First-principles data

When a surface Co atom (bonded to 7 Si, and to I of the adsorbate; 0.5 Å below the adsorbate-free surface's top heavy atom) beside reacted HfI4 (split into HfI3 (on Co and Si) and I (on Co and Si)) on CoSi2(111) (bare, Si-Co-Si termination) (adsorption density 0.91 nm⁻²) is calculated with r2SCAN+rVV10 (remark: other products may be lower), the shortest Co–Si bond length is 2.27 Å, the d_max(Co–Si) is 2.36 Å and the d(Co–I_ads) is 2.66 Å.